DFT results

Be2GeSiN4 (Pc) was studied in r2SCAN+rVV10, where its heat of formation equals -1.1 eV atom⁻¹. tetragonal ordered Mg0.2Zn0.8Te (I-4) (atoms: as cut) was studied in G0W0 from r2SCAN, where its computed fundamental band gap from G₀W₀ equals 2.85 eV.